Computed values

We ran DD-RSH-CAM+SOC on PbCd2Te3 in Pmn21 and found that its calculated largest energy gap near the Fermi level is 1.555 eV and its calculated occupied-unoccupied gap is 1.555 eV.

We ran DFT-HSE06 on ordered Sn0.125Ge0.25Si0.625 in P-42m and found that its calculated largest energy gap near the Fermi level is 0.718 eV and its calculated occupied-unoccupied gap is 0.718 eV.

When Li9BiSb2 in Immm is calculated with DFT (LDA) (remark: doubtful: it includes the strain energy of another functional's geometry), the enthalpy of formation is -0.66 eV per atom.

We ran DFT-HSE06 on a neutral Se vacancy in Pd2SeS3 in P21 (24-atom cell) and found that its calculated largest energy gap near the Fermi level is 0.778 eV and its calculated occupied-unoccupied gap is 0.778 eV.

We ran DFT-PBEsol on the (1 0 0) surface of ThRh2B2C in I4/mmm (3.8 Å thick film) and found that its calculated energy band gap is 0.00 eV.

When LiHf2N3 in C2/m is calculated with DFT (LDA) (remark: doubtful), the CBM effective mass is 0.60 m₀.

We ran SG4 on a hafnium atom occupying a tungsten lattice site (Hf_W) (site 2 of 7) in W13Cr3 in Amm2 (1-in-26 replacement) and found that its density of states N(E) averaged over approximately EF ± 0.4 eV is 0.549 states/eV per atom.

We ran r2SCAN+SOC on a scandium atom occupying a hafnium lattice site (Sc_Hf) in HfCoGe2 in P4/nmm (1-in-8 replacement) and found that its density of states N(E) averaged over approximately EF ± 0.4 eV is 0.468 states/eV per atom.

We ran DFT-r2SCAN on Hf2TaRu in P4/mmm and found that its calculated energy band gap is 0.00 eV.

We ran DFT-r2SCAN on a cadmium atom occupying an aluminum lattice site (Cd_Al) in RuCu3Al8 in Pm-3m (1-in-32 replacement) and found that its substitution energy E_sub is 1.07 eV.

We ran rMS-RPBEl on a tin atom occupying an aluminum lattice site (Sn_Al) in Co3Al2Si in P4/mmm (1-in-8 replacement) and found that its density of states N(E) averaged over approximately EF ± 0.4 eV is 0.309 states/eV per atom, its degree of spin polarisation around EF is 49.90 %, its net spin magnetic moment per cell is 6.638 μ_B and its maximum atom-resolved spin moment is 0.686 μ_B.

We ran r2SCAN+SOC on a neutral tungsten-on-zirconium antisite defect (W_Zr) in ZrWTi3C5 in R3m (40-atom simulation cell) and found that its density of states N(E) averaged over approximately EF ± 0.4 eV is 0.279 states/eV per atom.

When Pd3PtZn2 in P4/mmm is calculated with DFT-r2SCAN, the average volume per atom is 14.3 Å3/atom.

We ran HISS on the (001) surface of Fe2Pd5 in C2/c (7.0 Å film) and found that its electron work function is 4.61 eV.

We ran DFT-HSE06 on Pt substituting for Co in CoAl11 in P-3m1 (1 in 4) (remark: doubtful) and found that its net spin magnetic moment per cell is 3.881 μ_B.

When Hf10MoGe5 in Pm (dopant pair: middle) is calculated with SevenNet-0 (machine-learned potential), the energy change ΔE on forming the pair from isolated defects is 0.231 eV.

When the (1 0 0) surface of W5Mo4 in C2/m (4.7 Å thick film) is calculated with DFT-r2SCAN, the avg. NN distance rNN is 2.569 Å, the separation of the film's two opposite outermost atomic planes is 3.155 Å and the minimum interatomic distance is 2.507 Å.

When Ru2Ir3Zn in P4/mmm is calculated with DFT-r2SCAN, the average volume per atom is 13.9 Å3/atom.

We ran DFT-HSE06 on a two-dimensional crystal of PtOF2 and found that its valence band maximum below the vacuum level is 10.36 eV.

We ran DFT-PBEsol on V5Mo4 in I4/mmm and found that its bulk modulus B0 is 233 GPa.

When W4Ni11Pt in I-42m is calculated with r2SCAN+SOC, the density of states N(E) averaged over approximately EF ± 0.4 eV is 0.359 states/eV per atom.

When the (001) surface of Hf2CuGe2 in C2/m (8.6 Å film) is calculated with TASK, the calculated energy band gap is 0.00 eV.

When neutral hydrogen in an interstitial position (H_i) in KMnSbCl6 in P312 (27-atom simulation cell) is calculated with DFT-PBEsol, the net spin magnetic moment per cell is 14 μ_B and the maximum atom-resolved spin moment is 4.397 μ_B.

When an antimony atom occupying a selenium lattice site (Sb_Se) (site 1 of 6) in TaWSSe3 in Cm (1-in-12 replacement) is calculated with rVV10, the density of states N(E) averaged over approximately EF ± 0.4 eV is 0.348 states/eV per atom.